compound & space group & system & functional & remark & isotropic ¹¹B hyperfine coupling constant [MHz] & ¹¹B anisotropic hyperfine constant b (A∥ = a + 2b) [MHz] \\
\hline
h-BN & P63/mmc & Si on B's site next to interstitial H, at the measured lattice, charge +1, spin 1/2, about Cs symmetry, nucleus: B with 3 N at 1.44 to 1.45 Å, 3.19 Å from the atom with the most spin, mean of 2 alike & HSE & this charge is never the stable one; in a test radical the isotropic part was over 25% off the all-electron value & -1.91 & 1.04 \\